According to HSE06, ruthenium substituting for zirconium (Ru_{Zr}) in monoclinic ZrO2 in P2_1/c, No. 14 (charge -1, spin 1/2, about C1 symmetry, nucleus: O with 3 Zr at 2.13 to 2.28 Å and 1 Ru at 2.23 Å, 2.23 Å from the atom with the most spin) has a net p spin on the atom (in its PAW sphere) of 0.003 electrons.